Task: estimate the r2SCAN with HSE06 band edges result for a nitrogen antisite on the indium site in ordered In₀.₁₂₅Al₀.₈₇₅N in Cm (host decomposition products as atomic reservoirs).
Answer: formation energy at the VBM for charge state +2 3.14 eV, formation energy at the VBM for charge state +1 4.36 eV, formation energy at the VBM for charge state 0 6.79 eV, formation energy at the VBM for charge state -1 9.40 eV and formation energy at the VBM for charge state -2 13.16 eV

Q: What does r2SCAN+rVV10 with HSE06 band edges give for a sulfur substitutional on oxygen in C₁₂H₁₀Dy₂O₁₆ in P1̄ (Wyckoff position 2i (0.19, 0.44, 0.43))?
A: The unpaired electron count at charge +2 is 0.00, the unpaired electron count at charge +1 is 1, the unpaired electron count at charge 0 is 0.00 and the unpaired electron count at charge -1 is 1.

Task: estimate the r²SCAN result for the (001) face of Sr₂WO₅ in Pnma (top layer Sr, then O).
Answer: average surface stress (fxx + fyy)/2 (positive in tension) 0.6 N/m

Q: What does r2SCAN on a learned potential's paths give for fluorine vacancy hopping in trigonal yttrium oxide fluoride (ion charge: -1, path: the easiest that leads in all three directions)?
A: The Em (3D) is 1.97 eV.